crystal, space group, case, functional, remark, highest Γ-point phonon frequency [cm^-1]
Zn3Ga, No. 139, -, DFT (PBEsol), without LO-TO splitting, 174
Ba2Zn2SiGe, No. 187, -, HSE06 hybrid DFT, without LO-TO splitting, 253
Ba2CoGa, No. 160, uniaxial strain ∥ [11-20]: +1%, r2SCAN meta-GGA, without LO-TO splitting, 186
CsLiZnO2, No. 119, -, DFT (PBEsol), without LO-TO splitting, 498
TiSi2C3, No. 156, at 5 GPa, DFT (PBEsol), without LO-TO splitting, 894
Hf3VCN2, I4mm, -, DFT (PBEsol), without LO-TO splitting, 666
BaIn2S2Se2, Cccm, -, r2SCAN meta-GGA, without LO-TO splitting, 337
GeSi13, No. 160, -, DFT (PBEsol), without LO-TO splitting, 505
BaMg2Ag2, No. 139, -, DFT (PBEsol), without LO-TO splitting, 233
vulcanite CuTe, No. 59, "biaxially strained by +4.5% in the (001) plane, cell otherwise fixed", rVV10, without LO-TO splitting, 160
Zr2Zn3Ge, No. 25, -, r2SCAN meta-GGA, without LO-TO splitting, 274
NaIn3P2Se2, No. 115, -, MACE-MPA-0 (machine-learned potential), without LO-TO splitting, 315
Li2HfCl6, No. 148, uniaxial strain ∥ [11-20]: -3%, HSE06+D3, without LO-TO splitting, 342
HfAl2, Cmmm, -, HSE06 hybrid DFT, without LO-TO splitting, 329
Ta3MoO6, No. 146, at the lattice parameters of V3MoO6, r2SCAN meta-GGA, without LO-TO splitting, 759
Rh2Sn3Pb, Fmm2, at 3 GPa, r2SCAN meta-GGA, without LO-TO splitting, 225